Computed values

At the HSE12 level, Fe(B) in Mg₃BN₃ (P4/mmm) (on 1 of 8 sublattice sites) shows a computed widest gap near the Fermi level of 2.218 eV, a computed gap between filled and empty levels of 0.000 eV and a net spin moment of the cell of 1 μB. At the optB88-vdW level, Cu(Ni) (site 3 of 4) in RuNi (P3m1) (Cu doping level: 25%) shows a density of states within about 0.4 eV of the Fermi level of 1.181 states/eV per atom.